Computed values

compound, space group, case, method, remark, result
hexagonal Cu3AgCo3, "P6_3mc, no. 186", "Mn incorporated on the Cu sublattice (site 1 of 3), 5.56% Mn substitution", TM, -, density of states N(E) averaged over approximately EF ± 0.4 eV 0.614 states/eV per atom; spin polarization ratio near the Fermi energy -47.19 %; highest spin magnetic moment among all atomic sites 3.335 Bohr magnetons
Ca3Ga4Al2, C2/m, -, TM, -, density of states N(E) averaged over approximately EF ± 0.4 eV 0.404 states/eV per atom
tetragonal Mo2W5Nb, "I4/mmm, no. 139", "Sc incorporated on the Nb sublattice, sublattice concentration 1/4", PBEsol, -, density of states N(E) averaged over approximately EF ± 0.4 eV 0.447 states/eV per atom
trigonal Hf2WS6, "P-31m, no. 162", -, PBEsol+SOC, -, density of states N(E) averaged over approximately EF ± 0.4 eV 0.529 states/eV per atom
SrLaAg10, Pmmm, "neutral La interstitial, 24-atom cell", HSE06, -, density of states N(E) averaged over approximately EF ± 0.4 eV 0.473 states/eV per atom
tetragonal Pt9YMg2, "P4/mmm, no. 123", -, HSE06, -, density of states N(E) averaged over approximately EF ± 0.4 eV 0.607 states/eV per atom
rhombohedral BiCa2Sb, "R3m, no. 160", "neutral Ca vacancy (site 2 of 2), 32 atoms/cell", r2SCAN+SOC, -, density of states N(E) averaged over approximately EF ± 0.4 eV 0.234 states/eV per atom
triclinic Sc6GeAs2Te3, "P-1, no. 2", "neutral Te-on-Sc antisite defect (next to 1 As, 2 Ge and 3 Te), 36 atoms/cell", HSE06, -, density of states N(E) averaged over approximately EF ± 0.4 eV 0.296 states/eV per atom
tetragonal SnIn3Sc12, "P4/mmm, no. 123", "Ga incorporated on the In sublattice (site 1 of 2), sublattice concentration 1/6", r2SCAN+rVV10, "doubtful: the average over energy may be far from the value at the Fermi level itself, and can even change the other way", density of states N(E) averaged over approximately EF ± 0.4 eV 1.439 states/eV per atom
Pt5Se7Te3, Cm, -, rVV10, -, density of states N(E) averaged over approximately EF ± 0.4 eV 0.344 states/eV per atom
h-Al2Ti, -, -, HISS, -, density of states N(E) averaged over approximately EF ± 0.4 eV 0.314 states/eV per atom
trigonal In2Zr8C3N3, "P-3m1, no. 164", "neutral Zr-on-In antisite defect, 48 atoms/cell", r²SCAN, -, density of states N(E) averaged over approximately EF ± 0.4 eV 0.335 states/eV per atom
Ti3Pt, Pm-3n, "Bi substituting for Ti, 1 in 24", HSE06, -, density of states N(E) averaged over approximately EF ± 0.4 eV 0.772 states/eV per atom
trigonal Al5Ag, "P3m1, no. 156", "Ge incorporated on the Al sublattice (site 6 of 10), sublattice concentration 1/40", vdW-DF2, -, density of states N(E) averaged over approximately EF ± 0.4 eV 0.373 states/eV per atom
Sr2Ca2La4In7Sn, R-3m, far pair, LDA, -, density of states N(E) averaged over approximately EF ± 0.4 eV 0.705 states/eV per atom
cubic InRh4Se8, "F-43m, no. 216", "I incorporated on the Se sublattice (3-fold site), 12.5% I substitution", PBEsol, -, density of states N(E) averaged over approximately EF ± 0.4 eV 0.363 states/eV per atom